Computed values

crystal & symmetry & case & method & mean NN distance [Å] & film thickness measured between the outermost atomic centers [Å] & separation of the closest pair of atoms [Å] \\
\hline
rock-salt hafnium mononitride(001) & No. 225 & film thickness 9.1 Å & DFT-PBE & 2.205 & 6.921 & 2.133 \\